Simulation summary

Q: What does r2SCAN give for GeNi8SiY2 (space group #71)?
A: The mass density is 7.652 g/cm^3, the average nearest-neighbor distance is 2.435 Å, the unit-cell edge length a is 5.019 Å, the cell parameter along the b axis is 7.889 Å, the lattice parameter c is 8.200 Å and the average distance from Si to its 8 nearest neighbors is 2.365 Å.

Task: estimate the r²SCAN+rVV10 result for BrCl3Ni2 (space group #1).
Answer: mass density 4.010 g/cm^3, average nearest-neighbor distance 2.209 Å, average distance from Cl to its 2 nearest neighbors 2.193 Å and average distance from Br to its 2 nearest neighbors 2.323 Å

Task: estimate the r2SCAN result for AgCuGa2V4 (space group #6).
Answer: mass density 7.655 g/cm^3, average nearest-neighbor distance 2.562 Å, unit-cell edge length a 4.145 Å, cell parameter along the b axis 3.132 Å, lattice parameter c 8.614 Å and β (conventional cell) 93.43 deg

Task: estimate the r2SCAN result for BiCu4In3SbSn3 (space group #6).
Answer: mass density 7.976 g/cm^3, average nearest-neighbor distance 2.738 Å, unit-cell edge length a 7.793 Å, cell parameter along the b axis 4.511 Å, lattice parameter c 15.43 Å and β (conventional cell) 99.33 deg